We ran GGA-PBEsol on a (111) film of Ni$_6$Y$_2$B (film thickness ~9 Å, plane indexed on the ordered lattice, La replacing the outermost Y atoms) and found that its mean density of states in a window of roughly ±0.2 eV centred on E$_F$ is 0.574 states/eV per atom.
We ran GGA-PBEsol on the (010) face of Sn$_2$Ge$_3$Te$_5$ (space group Cm) (film thickness 6.4 Å) and found that its ionization potential is 4.59 eV.
When the Ga$_{\mathrm{Zn}}$ defect in ZnHgTe$_2$ (space group P6$_3$mc) (1 out of 8) is calculated with HSE (remark: doubtful), the net μ$_{spin}$ per cell is 0.000 Bohr magnetons and the largest on-site spin moment is 0.000 Bohr magnetons.
When the Sn$_{\mathrm{Mg}}$ defect in AlMgB$_4$ (space group P6/mmm) (1 out of 4) is calculated with HSE (remark: doubtful: it includes the strain energy of another functional's geometry), the energy of substitution is 3.16 eV.